DFT results

compound & symmetry & case & functional & remark & formation energy with Fermi level in mid gap [eV] \\
\hline
ordered Hg$_{0.5}$Cd$_{0.5}$O & R$\bar{3}$m & F substituting for O, in equilibrium with the competing phases the host would decompose into & r2SCAN with HSE06 band edges & further charges may be stable & 0.54 \\
Tm$_{4}$O$_{4}$(BO$_{3}$)Cl & P2$_{1}$/c & O vacancy, 4e site at (0.08, 0.62, 0.59), most favorable growth conditions for the defect & r2SCAN with HSE06 band edges & further charges may be stable & 0.59 \\
Li$_{4}$SrP$_{2}$ & R$\bar{3}$m & Sr-on-Li antisite defect, 6c site (0, 0, 0.43), most favorable growth conditions for this defect & r2SCAN with HSE06 band edges & - & 0.88 \\
BaSrMgSi$_{2}$O$_{7}$ & P2$_{1}$ & O vacancy, lattice site 2a (0.24 0.69 0.13), growth environment most favourable for its incorporation & r2SCAN with HSE06 band edges & further charges may be stable & 1.18 \\